Computed values

copper(I) ferrite (R-3) by r2SCAN+U → formation energy -1.10 eV/atom; vs measured: CuFeO2 (R-3m): formation enthalpy = -127.3 kcal/mol (single crystal, 298 K)